Computed values

compound  symmetry  system  functional  remark  formation energy E_f [eV]
yttrium tantalate  Pmn2₁  neutral yttrium-on-tantalum antisite defect, 24-site supercell, all Δμ = 0 relative to the elemental phases  HSE  doubtful  2.4
MgPb4Se5  C2/m  neutral Se vacancy (site 3 of 3), 30-atom cell, from the pure elements  r²SCAN  -  2.8
NiAuAgIn₂  P3m1  neutral silver-on-gold antisite defect, 30-site supercell, all Δμ = 0 relative to the elemental phases  HSE  doubtful: it includes the strain energy of another functional's geometry  0.2
Sr4SnP  P4/mmm  neutral Sn-on-P antisite, 24-atom cell, from the pure elements  r²SCAN  -  1.1
Zr₃S₂Se₃Te  -  neutral missing zirconium atom (next to 1 S, 4 Se and 1 Te) in a sheet, 27-site supercell, all Δμ = 0 relative to the elemental phases  GGA-PBEsol  -  5.0
YPt₅As  P4/mmm  neutral missing yttrium atom, 28-site supercell, all Δμ = 0 relative to the elemental phases  PET-OMAD-S (machine-learned potential)  -  5.5
Sc₃Ru₄Si  P4/mmm  neutral ruthenium-on-silicon antisite defect, 32-site supercell, all Δμ = 0 relative to the elemental phases  PET-OMAD-S (machine-learned potential)  -  2.5
BaMg₂AgGa  I4mm  neutral missing barium atom, 25-site supercell, all Δμ = 0 relative to the elemental phases  r2SCAN+D3(BJ)-ATM  -  3.0
NiCuAl₄  P3̄m1  neutral missing nickel atom, 24-site supercell, all Δμ = 0 relative to the elemental phases  PET-OMat-S (machine-learned potential)  -  1.6
Li₂MnTeO₆  C2  neutral missing oxygen atom (site 3 of 3), 30-site supercell, all Δμ = 0 relative to the elemental phases  GGA-PBEsol  -  2.2
Si7Ge2Sn5  Cm  neutral Si vacancy (site 1 of 7), 42-atom cell, from the pure elements  DFT-LDA  doubtful: it includes the strain energy of another functional's geometry  1.4
RuAuZn₂  P4/mmm  neutral gold-on-ruthenium antisite defect, 32-site supercell, all Δμ = 0 relative to the elemental phases  GGA-PBEsol  -  -0.3
Hf₃TaSe₈  P3̄m1  neutral missing selenium atom (site 1 of 4), 36-site supercell, all Δμ = 0 relative to the elemental phases  rVV10  -  3.5
SrMg₂In₉  P4/mmm  neutral missing indium atom (site 1 of 4), 24-site supercell, all Δμ = 0 relative to the elemental phases  GGA-PBEsol  -  0.4
TiNi₂Al₅  I4/mmm  neutral interstitial carbon, 32-site supercell, all Δμ = 0 relative to the elemental phases  r2SCAN+rVV10  -  0.6
Pd₅CuIn₂  Pbam  neutral missing palladium atom (site 3 of 3), 32-site supercell, all Δμ = 0 relative to the elemental phases  r²SCAN  -  1.4
K₂SrSnBr₆  R3  neutral missing bromine atom (site 1 of 2), 30-site supercell, all Δμ = 0 relative to the elemental phases  HSE  -  3.3
In₇AsSb₆  R3m  neutral missing antimony atom (site 5 of 6), 42-site supercell, all Δμ = 0 relative to the elemental phases  GGA-PBEsol  -  2.1
MnPt₂Cu₅  Pbam  neutral missing manganese atom, 32-site supercell, all Δμ = 0 relative to the elemental phases  HSE  doubtful: it includes the strain energy of another functional's geometry  2.1
ZrGe5N8  I-4  neutral N vacancy (next to 3 Ge), 28-atom cell, from the pure elements  GGA-PBEsol  -  2.3
La₃ScPd₁₂  P4/mmm  neutral missing palladium atom (site 5 of 5), 32-site supercell, all Δμ = 0 relative to the elemental phases  r2SCAN+SOC  doubtful: it includes the strain energy of another functional's geometry  1.5
PbCd3Se2Te2  Pm  neutral Se interstitial, 32-atom cell, from the pure elements  r²SCAN  -  0.8
MoMn₂Co  Fm3̄m  neutral missing molybdenum atom, 32-site supercell, all Δμ = 0 relative to the elemental phases  PET-OMat-S (machine-learned potential)  -  1.8
MnPd₂Ga  I4/mmm  neutral missing palladium atom, 32-site supercell, all Δμ = 0 relative to the elemental phases  GGA-PBEsol  -  1.9